{"compound": "Ti₂HfCN₂", "space_group": "P3m1, #156", "system": "neutral N-on-C antisite defect, 24 atoms per supercell, pure elements as reference", "method": "PBE", "defect formation energy [eV]": -1.66}
{"compound": "NaPt₃B (sodium platinum boride)", "space_group": "P6/mmm, #191", "system": "neutral B self-interstitial, 30 atoms per supercell, pure elements as reference", "method": "LDA", "remark": "doubtful: it includes the strain energy of another functional's geometry", "defect formation energy [eV]": -0.52}